Computed values

indium(I) chloride (Cmcm) | rSCAN | computed E_gap: 1.4 eV
Nb4C3 (R-3m) | DFT-PBE | DOS near EF (about ±0.4 eV): 0.349 states/eV per atom
CdBeSeTe (P3m1), (11-20) surface, 12.5 Å film | DFT (LDA) (remark: doubtful: it includes the strain energy of another functional's geometry) | surface energy: 0.4 J m-2
zinc-blende GaP (F-43m), (110) surface, 7.8 Å film | DFT-PBE | computed E_gap: 1.3 eV [experiment: bulk GaP (F-43m): band gap 2.26 eV (approximate)]
Cd3CoSeS3 (Amm2) | optB88-vdW | largest local spin magnetic moment μ_spin: 2.427 μ_B
HfNb5N6 (P-6m2) | DFT-PBEsol | ΔHf: -1.5 eV atom⁻¹
TiTaAlC (P63mc), neutral antisite tantalum on the titanium sublattice, 32-atom simulation cell, with respect to the elemental phases | PET-MAD-S 1.6 (machine-learned potential) | formation energy: 0.5 eV
PtPd3Ni2Si3 (Amm2) | DFT-PBEsol | DOS near EF (about ±0.4 eV): 0.231 states/eV per atom
HfZrSi2O8 (I-4m2) | DFT-PBEsol | ΔHf: -3.2 eV atom⁻¹
(1 1 0)-oriented ordered Ti0.5Zr0.5N surface (P4/mmm), 4.4 Å thick film | optB88-vdW (remark: doubtful: it includes the strain energy of another functional's geometry) | surface energy: 1.6 J m-2
PdNiSi2 (Pmc21) | DFT (LDA) | computed E_gap: 0.0 eV
hexagonal diamond (carbon), (10-11)-oriented surface, film thickness: 4.8 Å, termination: H | PBEsol+D3 (remark: doubtful: it includes the strain energy of another functional's geometry) | surface energy referenced to the bulk and molecular H2: -0.882 J m-2